Computed values

* gaseous B(tBu)Cl2, name: (tert-butyl)dichloroborane: binary-encounter-Bethe (BEB) theory on G0W0 levels//ωB97X-D3(BJ) (remark: not checked against measurements) total electron-impact ionization cross section at 100 eV 19.3 Å², total electron-impact ionization cross section at 200 eV 15.1 Å², total electron-impact ionization cross section at 500 eV 8.69 Å², total electron-impact ionization cross section at 1000 eV 5.23 Å²
* gas-phase ligand exchange Ru(CH2CHCH2)2(cod) + Al(CH3)3 ⟶ Ru(CH2CHCH2)(CH3)(cod) + Al(CH2CHCH2)(CH3)2, cod: 1,5-cyclooctadiene: PW6B95-D3(BJ)//ωB97X-D3(BJ) (remark: not checked against measurements; part of the path wasn't followed, so the barrier may be higher) TS enthalpy at 298 K relative to separated reactants (singlet pathway, step 1 of 2) 92.0 kJ mol⁻¹
* non-crystalline In–Ga–Zn oxide with [In]:[Ga]:[Zn] = 1:4:1, Ga atom (bonded to 4 O; 3.35 Å from the defect) at an O vacancy (charge 0; the missing O was bonded to 1 In and 2 Ga; nearest metals Ga at 1.3 Å, In at 1.9 Å, Ga at 2.0 Å, Zn at 3.3 Å and Ga at 3.4 Å): r2SCAN meta-GGA (remark: not checked against measurements; a learned potential made the glass; with the core hole its sign may differ) Ga 1s binding energy shift without final-state effects, relative to the Ga average in the defect-free film -0.19 eV, Ga 1s BE shift (initial state only, same atom, defective minus pristine) -0.04 eV
* non-crystalline In–Ga–Zn oxide with [In]:[Ga]:[Zn] = 5:1:6, Zn atom (bonded to 5 O; 3.96 Å from the defect) at an O vacancy holding two H (charge +2; as one H on metal and a hydroxyl; the missing O was bonded to 4 Zn; nearest metals Zn at 1.9 Å, Zn at 1.9 Å, Zn at 2.0 Å, Zn at 2.0 Å and Ga at 3.6 Å): HSE06 on r2SCAN geometries (remark: such values missed their lab check; a learned potential made the glass; the sign means little, as η is near 1) ⁶⁷Zn NMR quadrupolar coupling parameter C_Q 14.0 MHz
* InGaZnO4 in the amorphous phase, H atom (neighbours Zn at 1.82 Å (which has 3 O), In at 1.88 Å (3 O); nearest O at 2.48 and 2.75 Å) at an O vacancy with one H 2.7 Å away (charge 0; as H on metal; the missing O was bonded to 1 In, 1 Ga and 1 Zn; the metals nearest to the vacant site are In at 2.0 Å, Zn at 2.1 Å, Zn at 2.3 Å, Zn at 3.1 Å and In at 3.2 Å): r2SCAN meta-GGA (remark: a learned potential made the glass; the structure isn't a minimum in HSE06; it may ionize in a larger cell; this form is never the stable one in HSE06) s-orbital spin population in the atom's PAW sphere 0.041 electrons
* hexagonal La2O3 in P-3m1, Bi dopant on a La site, charge -2, atom: O with 3 La at 2.26 to 2.34 Å, 3.4 Å from the defect: HSE06 ΔSCF on r2SCAN geometries (remark: such values missed their lab check; metastable, as the same atoms form a lower defect) O 1s core-level shift relative to the same site in the perfect crystal -0.72 eV, O 1s binding energy minus its site-averaged value in the defect-free lattice -0.58 eV
* hexagonal TaN in P-6m2, interstitial Au: optB86b-vdW on r2SCAN geometries (remark: not checked against measurements; it pushes an atom of N off its site) solution energy of Au relative to bulk Au 13.59 eV
* hydroxylated monoclinic HfO2(001), with 7.6 bridging OH per nm², N atom (in C8H26N4Zr; bonded to H, 2 C and Zr; donating an H bond to O; one of 2 alike) of reacted Zr(NMe2)4 (turned into C8H26N4Zr (with H2 from the slab, on O)), coverage 0.95 per nm²: r2SCAN on r2SCAN+rVV10 geometries (remark: other products may be lower) Bader charge on N in the ground state -1.23 e, Bader atomic charge q(N) in the core-hole final state, hole charge counted -1.23 e, Bader electrons gained by the adsorbate upon core-hole creation (overestimates the charge transfer) 0.14, highest minus lowest initial-state N 1s core-level shift (CLS) among like atoms 0.27 eV
* bilayer of GaSe-type Ga2SSe (S-Ga-Ga-Se from the bottom) on H-MoTe2 in AbA BaaB stacking, stacking written from the bottom layer up, anion sites capitalized, lattice mismatch fully accommodated by strain: DFT-LDA (remark: not checked against measurements) vertical distance between the nearest atomic planes of adjacent layers 3.198 Å, electrostatic potential step Δφ across the slab (vacuum above minus below) 214.2 mV, interlayer shear mode (SM) frequency for rigid layers 16.0 1/cm, rigid-layer breathing mode frequency 27.3 1/cm
* Si dangling bond (backed by three C) with added Cl near the interface of nitrided SiO2 on the polar faces of 4H-SiC, nitrided SiO2/4H-SiC interface 1 (Si face, (0001)), 0.7 Å into the 4H-SiC: r2SCAN meta-GGA (remark: one site in one model; shallow levels aren't counted; a lower structure may be missing) charge state of lowest formation energy for EF from Ev to Ec of 4H-SiC 0.00 e
* (100)-oriented Si0.5Ge0.5 with a 2×1 surface whose dimer atoms each carry one H, etch step (*Ge)2(*SiH)Ge• + CHF3(g) → (*Ge)2(*SiH)GeF + CHF2(g) (the dangling bond taking F from CHF3), A_cell = 1.22 nm²: HSE06-D3(BJ)//r2SCAN+rVV10 with a ωB97M-V cluster correction (remark: r2SCAN+rVV10 missed its lab check on barriers; one random arrangement of the alloy; semilocal DFT tends to lower or remove radicals' barriers) activation barrier relative to the adsorbed reactants 1.88 eV, energy of the transition state with respect to the infinitely separated reactants 1.71 eV, backward barrier from the surface-bound products 1.17 eV, max(E_later − E_earlier) over all pairs of states on the reaction pathway, desorption included 1.88 eV
* 4H-SiC, interstitial Mo, 4H polytype, charge state +1, S = 1/2, approximately C_3v symmetry: PBEsol on HSE06 geometries spin population summed over all C atoms 0.32 electrons, spin population summed over all Mo atoms 0.51 electrons, spin population summed over all Si atoms 0.17 electrons
* β-Ga2O3, S dopant on an O site, O sublattice position coordinated by 3 Ga atoms, mean separation 1.91 Å, total spin magnetization 0 μB (charge state +2), 1 μB (charge state +1): DD-r2SCAN (remark: one charge is never the lowest (negative U)) generalized coordinate change ΔQ, charge states +2/+1 5.82 amu^½ Å, maximum ionic displacement between the +2 and +1 charge states 0.81 Å
* Al(CH3CH(CH2)CH3)3 adsorbed on Al/Sc-terminated Al3Sc(111) precovered with 15.3 Al per nm², 2.03 nm² cell: optB88-vdW//rev-vdW-DF2 (remark: the same calculation in rev-vdW-DF2 missed its lab check on clean surfaces; the surface itself rearranges; an adsorbed state may be short-lived) chemisorption or physisorption energy (negative if bound) -1.44 eV, weakening of adsorption relative to the clean surface (positive if weaker) 0.24 eV
* outward migration of S at the γ-TiAl(110) surface with Al termination, indices of the four-atom cell, 1.5 S atoms/nm², from its most stable site 2.15 to 5 Å deep to that up to 2.15 Å deep: rev-vdW-DF2 + harmonic transition-state theory (remark: not checked against measurements; metastable, as a structure with a displaced host atom lies lower) log₁₀[k(200 °C)/s⁻¹] -5.2, log₁₀[k(300 °C)/s⁻¹] -2.0, log₁₀[k(400 °C)/s⁻¹] 0.3
* Ho-substituted polar orthorhombic HfO2 with Ho on 6.25% of cation sites and 1.56% of the O sites vacant to compensate it, 0 GPa, Hf30Ho2O63 quasirandom supercell, single configuration: r2SCAN+rVV10 average volume per cation 33.48 Å³, average anion off-centering along the polar direction, relative to the fluorite sites 0.273 Å